{"compound": "Y3Ni6Ge2", "space_group": "No. 229", "method": "r²SCAN", "root mean square Fermi velocity [10⁵ m/s]": 2.10, "Drude plasma frequency for E ∥ a [eV]": 1.34, "ħω_p,b [eV]": 1.34, "ωp (E ∥ c) [eV]": 1.34}
{"compound": "TaNi3Ir4", "space_group": "I4/mmm", "method": "r²SCAN", "root mean square Fermi velocity [10⁵ m/s]": 3.22, "Drude plasma frequency for E ∥ a [eV]": 4.80, "ħω_p,b [eV]": 4.80, "ωp (E ∥ c) [eV]": 3.32}
{"compound": "Y4Ni3Ir", "space_group": "No. 25", "method": "r²SCAN", "root mean square Fermi velocity [10⁵ m/s]": 3.74, "Drude plasma frequency for E ∥ a [eV]": 3.94, "ħω_p,b [eV]": 4.22, "ωp (E ∥ c) [eV]": 2.38}
{"compound": "Hf2ZnAl5", "space_group": "No. 55", "method": "r²SCAN", "root mean square Fermi velocity [10⁵ m/s]": 7.78, "Drude plasma frequency for E ∥ a [eV]": 5.40, "ħω_p,b [eV]": 5.26, "ωp (E ∥ c) [eV]": 5.26}
{"compound": "ZrMn4Al8", "space_group": "No. 139", "method": "r²SCAN", "root mean square Fermi velocity [10⁵ m/s]": 3.61, "Drude plasma frequency for E ∥ a [eV]": 3.48, "ħω_p,b [eV]": 3.48, "ωp (E ∥ c) [eV]": 3.00}
{"compound": "SrNi2Al9", "space_group": "P6/mmm", "method": "r²SCAN", "root mean square Fermi velocity [10⁵ m/s]": 6.39, "Drude plasma frequency for E ∥ a [eV]": 3.92, "ħω_p,b [eV]": 3.92, "ωp (E ∥ c) [eV]": 4.77}
{"compound": "TaRh", "space_group": "P4/mmm", "method": "r²SCAN", "root mean square Fermi velocity [10⁵ m/s]": 6.90, "Drude plasma frequency for E ∥ a [eV]": 7.41, "ħω_p,b [eV]": 7.41, "ωp (E ∥ c) [eV]": 7.60}
{"compound": "Pt2CuIn", "space_group": "No. 123", "method": "r²SCAN", "root mean square Fermi velocity [10⁵ m/s]": 7.92, "Drude plasma frequency for E ∥ a [eV]": 4.61, "ħω_p,b [eV]": 4.61, "ωp (E ∥ c) [eV]": 6.22}
{"compound": "Co2Ni7", "space_group": "No. 162", "method": "r²SCAN", "root mean square Fermi velocity [10⁵ m/s]": 4.09, "Drude plasma frequency for E ∥ a [eV]": 6.48, "ħω_p,b [eV]": 6.48, "ωp (E ∥ c) [eV]": 6.00}
{"compound": "Ho2NiIn", "space_group": "No. 123", "method": "r²SCAN", "root mean square Fermi velocity [10⁵ m/s]": 6.54, "Drude plasma frequency for E ∥ a [eV]": 4.99, "ħω_p,b [eV]": 4.99, "ωp (E ∥ c) [eV]": 4.82}
{"compound": "LuCoAl", "space_group": "No. 38", "method": "r²SCAN", "root mean square Fermi velocity [10⁵ m/s]": 1.77, "Drude plasma frequency for E ∥ a [eV]": 1.27, "ħω_p,b [eV]": 1.87, "ωp (E ∥ c) [eV]": 1.73}
{"compound": "AgAl5", "space_group": "No. 164", "method": "r²SCAN", "root mean square Fermi velocity [10⁵ m/s]": 11.27, "Drude plasma frequency for E ∥ a [eV]": 9.08, "ħω_p,b [eV]": 9.08, "ωp (E ∥ c) [eV]": 7.66}
{"compound": "ZrNi4In", "space_group": "F-43m", "method": "r²SCAN", "root mean square Fermi velocity [10⁵ m/s]": 2.55, "Drude plasma frequency for E ∥ a [eV]": 3.13, "ħω_p,b [eV]": 3.13, "ωp (E ∥ c) [eV]": 3.13}
{"compound": "monoclinic Co4Al13", "space_group": "No. 12", "method": "r²SCAN", "root mean square Fermi velocity [10⁵ m/s]": 2.89, "Drude plasma frequency for E ∥ a [eV]": 1.92, "ħω_p,b [eV]": 2.62, "ωp (E ∥ c) [eV]": 2.13}
{"compound": "Rh5Ga2Si", "space_group": "No. 55", "method": "r²SCAN", "root mean square Fermi velocity [10⁵ m/s]": 3.16, "Drude plasma frequency for E ∥ a [eV]": 2.49, "ħω_p,b [eV]": 2.21, "ωp (E ∥ c) [eV]": 3.51}
{"compound": "U2Co3Al9", "space_group": "No. 63", "method": "r²SCAN", "root mean square Fermi velocity [10⁵ m/s]": 1.33, "Drude plasma frequency for E ∥ a [eV]": 0.56, "ħω_p,b [eV]": 1.12, "ωp (E ∥ c) [eV]": 0.99}
{"compound": "Cu15Al4Sn", "space_group": "P4/m", "method": "r²SCAN", "root mean square Fermi velocity [10⁵ m/s]": 9.61, "Drude plasma frequency for E ∥ a [eV]": 7.16, "ħω_p,b [eV]": 7.16, "ωp (E ∥ c) [eV]": 7.38}
{"compound": "B2 NiAl", "method": "r²SCAN", "root mean square Fermi velocity [10⁵ m/s]": 7.83, "Drude plasma frequency for E ∥ a [eV]": 7.34, "ħω_p,b [eV]": 7.34, "ωp (E ∥ c) [eV]": 7.34}
{"compound": "CsCl-type IrGa", "space_group": "Pm-3m", "method": "r²SCAN", "root mean square Fermi velocity [10⁵ m/s]": 7.21, "Drude plasma frequency for E ∥ a [eV]": 4.84, "ħω_p,b [eV]": 4.84, "ωp (E ∥ c) [eV]": 4.84}
{"compound": "Mn3FeAl4", "space_group": "P4/mmm", "method": "r²SCAN", "root mean square Fermi velocity [10⁵ m/s]": 3.87, "Drude plasma frequency for E ∥ a [eV]": 3.11, "ħω_p,b [eV]": 3.11, "ωp (E ∥ c) [eV]": 4.39}
{"compound": "Ca2Rh2Zn", "space_group": "No. 71", "method": "r²SCAN", "root mean square Fermi velocity [10⁵ m/s]": 5.57, "Drude plasma frequency for E ∥ a [eV]": 4.16, "ħω_p,b [eV]": 4.78, "ωp (E ∥ c) [eV]": 3.01}
{"compound": "Mn2Co3Ga", "space_group": "No. 65", "method": "r²SCAN", "root mean square Fermi velocity [10⁵ m/s]": 3.15, "Drude plasma frequency for E ∥ a [eV]": 4.02, "ħω_p,b [eV]": 2.67, "ωp (E ∥ c) [eV]": 3.80}
{"compound": "DyCuPb", "space_group": "No. 186", "method": "r²SCAN", "root mean square Fermi velocity [10⁵ m/s]": 5.42, "Drude plasma frequency for E ∥ a [eV]": 2.29, "ħω_p,b [eV]": 2.29, "ωp (E ∥ c) [eV]": 1.36}
{"compound": "LaIr3Ge2", "space_group": "Imma", "method": "r²SCAN", "root mean square Fermi velocity [10⁵ m/s]": 6.07, "Drude plasma frequency for E ∥ a [eV]": 4.61, "ħω_p,b [eV]": 2.10, "ωp (E ∥ c) [eV]": 1.99}
{"compound": "ScCoAl", "space_group": "Amm2", "method": "r²SCAN", "root mean square Fermi velocity [10⁵ m/s]": 1.72, "Drude plasma frequency for E ∥ a [eV]": 1.23, "ħω_p,b [eV]": 1.88, "ωp (E ∥ c) [eV]": 1.87}
{"compound": "TmCuAl", "space_group": "P-62m", "method": "r²SCAN", "root mean square Fermi velocity [10⁵ m/s]": 4.60}
{"compound": "Y3RuCu2", "space_group": "No. 123", "method": "r²SCAN", "root mean square Fermi velocity [10⁵ m/s]": 5.51, "Drude plasma frequency for E ∥ a [eV]": 4.53, "ħω_p,b [eV]": 4.53, "ωp (E ∥ c) [eV]": 4.77}
{"compound": "Co6Al5Ge", "space_group": "No. 65", "method": "r²SCAN", "root mean square Fermi velocity [10⁵ m/s]": 6.18}
{"compound": "Zr2CuAl5", "space_group": "No. 139", "method": "r²SCAN", "root mean square Fermi velocity [10⁵ m/s]": 6.69, "Drude plasma frequency for E ∥ a [eV]": 4.31, "ħω_p,b [eV]": 4.31, "ωp (E ∥ c) [eV]": 4.69}
{"compound": "Mn3Al5", "space_group": "No. 123", "method": "r²SCAN", "root mean square Fermi velocity [10⁵ m/s]": 4.64, "Drude plasma frequency for E ∥ a [eV]": 4.00, "ħω_p,b [eV]": 4.00, "ωp (E ∥ c) [eV]": 2.50}
{"compound": "Co5Ga3", "space_group": "No. 65", "method": "r²SCAN", "root mean square Fermi velocity [10⁵ m/s]": 6.30, "Drude plasma frequency for E ∥ a [eV]": 4.78, "ħω_p,b [eV]": 4.44, "ωp (E ∥ c) [eV]": 5.03}
{"compound": "MnNi3Ga", "space_group": "C2/c", "method": "r²SCAN", "root mean square Fermi velocity [10⁵ m/s]": 3.35, "Drude plasma frequency for E ∥ a [eV]": 4.28, "ħω_p,b [eV]": 1.99, "ωp (E ∥ c) [eV]": 4.31}